crystal & symmetry & system & functional & remark & result \\
\hline
HgMg₂Te₃ & Imm2, orthorhombic & - & r²SCAN & without LO-TO splitting & maximum zone-center phonon frequency (no LO-TO splitting) 254 1/cm \\
YCu2Sn2 & P4/nmm & -2% biaxial strain in the (001) plane & HSE & - & density of states N(E) averaged over approximately E_F ± 0.2 eV 0.283 states/eV per atom; average in-plane normal stress (+ tensile, − compressive) -1.538 GPa \\
WMo3S2Se4Te2 & P3m1 & - & rev-vdW-DF2 & - & unit cell dimension a 3.324 Å; lattice parameter c 26.24 Å; density 7.321 g/cm³; mean NN distance 2.561 Å \\
CoPd₄In₅ & P4/mmm, tetragonal & - & MACE-MPA-0 (machine-learned potential) & - & bulk modulus K 112 GPa \\
TaMnIr₂ & P4/mmm, tetragonal & 120° spin spiral & GGA-PBEsol & doubtful & magnetic moment 0.00 μ_B/atom \\
Pb₂Mg₄SSe₅ & P3m1, trigonal & - & HSE & - & electron effective mass 0.77 m0 \\
Ti₃InN & Pm3̄m, cubic & uniaxially strained by -2.4% along [001] & HSE & - & E(ε) − E(0) -7.551 meV/atom; σ (uniaxial, tension positive) 1.724 GPa \\
C2N2S & Pbca & +1% biaxial strain in the (100) plane & evGW0@r2SCAN & - & computed E_gap 7.42 eV \\
CdGeO₃ & R3̄c, rhombohedral & in the ZnGeO₃ lattice & TM & - & electron effective mass 0.23 m0 \\
MnFe & Cmmm, orthorhombic & - & r²SCAN & doubtful & cell volume per atom 13.5 Å^3/atom \\
Co₈BC₃ & C2/m, monoclinic & ferromagnetic (010) planes stacked antiferromagnetically & HSE12 & doubtful: it includes the strain energy of another functional's geometry & E − E(FM start) -27.42 meV per Co atom \\
VZrPt₂S₈ & P3m1, trigonal & - & PET-OMat-S (machine-learned potential) & doubtful: it includes the strain energy of another functional's geometry & formation enthalpy -0.74 eV/atom \\
LiNiC2O6 & R-3 & - & AM05 & - & density of states N(E) averaged over approximately E_F ± 0.2 eV 0.458 states/eV per atom; DOS spin polarization near E_F 99.99 %; maximum spin magnetic moment on a single atom 0.828 μB \\
NbVRu4Zn2 & P4/mmm & +1% uniaxial strain along [110] & r²SCAN & - & strain averaged over the two transverse directions -0.289 % \\
Co₇Al & Fm3̄m, cubic & - & PBEsol+SOC & - & magnetic moment 1.20 μ_B/atom \\
NbPdSi & Pnma & +2% biaxial strain in the (001) plane, other dimensions held & HSE12 & - & density of states N(E) averaged over approximately E_F ± 0.4 eV 0.380 states/eV per atom; E(ε) − E(0) 16.81 meV/atom; average in-plane normal stress (+ tensile, − compressive) 8.684 GPa \\